Within transition-state theory on rev-vdW-DF2//r²SCAN+rVV10, bis(cyclopentadienyl)cobalt adsorbed on a full inhibitor layer of acetic acid (bound by AcOH + OH* → C2H3O2* + H2O; 3.4 per nm²), less one molecule per cell, on amorphous SiO2 with 4.1 OH per nm² (1.45 nm² cell) (remark: not checked against measurements; one patch of a glass that a learned potential made; the slab has a lower form; with estimated vibrations) is found to have a Arrhenius activation energy of molecular desorption (250 °C) of 0.46 eV, a log10 of the rate constant of molecular desorption in s⁻¹ (150 °C) of 10.7, a log10 of the rate constant of molecular desorption in s⁻¹ (250 °C) of 11.8 and a log10 of the rate constant of molecular desorption in s⁻¹ (350 °C) of 12.5. MoF6 adsorbed on a full inhibitor layer of 3-hexyne (bound by hexyne → C6H9* + ½ H2; 3.4 per nm²), less one molecule per cell, on clean W(110) surface (A = 1.48 nm² per cell) was studied in transition-state theory on optB88-vdW//r²SCAN+rVV10 (remark: not checked against measurements; with estimated vibrations), where its Arrhenius activation energy of molecular desorption (400 °C) equals 2.84 eV, its log10 of the rate constant of molecular desorption in s⁻¹ (250 °C) equals -10.8, its log10 of the rate constant of molecular desorption in s⁻¹ (400 °C) equals -4.7 and its log10 of the rate constant of molecular desorption in s⁻¹ (550 °C) equals -0.8. MoCl5 adsorbed on a full inhibitor layer of methanesulfonic acid (bound by MeSO3H + OH* → CH3SO3* + H2O; 3.6 per nm²), less one molecule per cell, on amorphous Al2O3 with 7.2 OH per nm² (1.11 nm² cell) was studied in transition-state theory on HSE06-D3(BJ)//r²SCAN+rVV10 (remark: not checked against measurements; one patch of a glass that a learned potential made; the adsorbed precursor has a lower state, perhaps behind a barrier; the slab has a lower form; with estimated vibrations), where its Arrhenius activation energy of molecular desorption (400 °C) equals 1.13 eV, its log10 of the rate constant of molecular desorption in s⁻¹ (250 °C) equals 6.4, its log10 of the rate constant of molecular desorption in s⁻¹ (400 °C) equals 8.9 and its log10 of the rate constant of molecular desorption in s⁻¹ (550 °C) equals 10.4. Tricarbonyl(trimethylenemethane)ruthenium adsorbed on a full inhibitor layer of trimethoxy(propyl)silane (bound by Si(nPr)(OMe)3 → SiC6H15O3* + ½ H2; 1.9 per nm²), less one molecule per cell, on clean Ru(0001) surface (A = 1.57 nm² per cell) was studied in transition-state theory on rev-vdW-DF2//r²SCAN+rVV10 (remark: not checked against measurements; with estimated vibrations), where its Arrhenius activation energy of molecular desorption (250 °C) equals 0.83 eV, its log10 of the rate constant of molecular desorption in s⁻¹ (150 °C) equals 8.2, its log10 of the rate constant of molecular desorption in s⁻¹ (250 °C) equals 10.2 and its log10 of the rate constant of molecular desorption in s⁻¹ (350 °C) equals 11.4. Within transition-state theory on optB88-vdW//r²SCAN+rVV10, tetrakis(tert-butoxo)hafnium adsorbed on a full inhibitor layer of acetylacetone (enol) (bound by Hacac + NH2* → C5H7O2* + NH3; 3.4 per nm²) on NH2/NH-terminated amorphous Si3N4 (4.3 NH2/nm², 4.3 NH/nm²) (A = 1.16 nm² per cell) (remark: not checked against measurements; crowded by its periodic images; one patch of a glass that a learned potential made; the slab has a lower form; with estimated vibrations) is found to have a Arrhenius activation energy of molecular desorption (250 °C) of 1.28 eV, a log10 of the rate constant of molecular desorption in s⁻¹ (150 °C) of 5.5, a log10 of the rate constant of molecular desorption in s⁻¹ (250 °C) of 8.5 and a log10 of the rate constant of molecular desorption in s⁻¹ (350 °C) of 10.4. Within transition-state theory on r²SCAN+rVV10, MoCl5 adsorbed on a full inhibitor layer of aniline (bound by aniline + OH* → C6H6N* + H2O; 4.2 per nm²) on a-HfO2 with an OH site density of 6.7 sites/nm² (A = 1.19 nm² per cell) (remark: not checked against measurements; one patch of a glass that a learned potential made; the adsorbed precursor is ionized, so this holds only at about one per cell; with estimated vibrations) is found to have a Arrhenius activation energy of molecular desorption (400 °C) of 0.79 eV, a log10 of the prefactor of molecular desorption in s⁻¹ (400 °C) of 16.5, a log10 of the rate constant of molecular desorption in s⁻¹ (250 °C) of 8.9, a log10 of the rate constant of molecular desorption in s⁻¹ (400 °C) of 10.6 and a log10 of the rate constant of molecular desorption in s⁻¹ (550 °C) of 11.7. Within transition-state theory on r²SCAN+rVV10, tetrakis(dimethylamido)hafnium adsorbed on a full inhibitor layer of trimethoxy(propyl)silane (bound by Si(nPr)(OMe)3 + H* → SiC5H13O2* + CH4O; 2.3 per nm²), less one molecule per cell, on hydroxylated monoclinic ZrO2(-111), with 4.5 bridging OH per nm² (1.33 nm² cell) (remark: not checked against measurements; with estimated vibrations) is found to have a Arrhenius activation energy of molecular desorption (250 °C) of 2.27 eV, a log10 of the prefactor of molecular desorption in s⁻¹ (250 °C) of 25.1, a log10 of the rate constant of molecular desorption in s⁻¹ (150 °C) of -2.0, a log10 of the rate constant of molecular desorption in s⁻¹ (250 °C) of 3.2 and a log10 of the rate constant of molecular desorption in s⁻¹ (350 °C) of 6.7.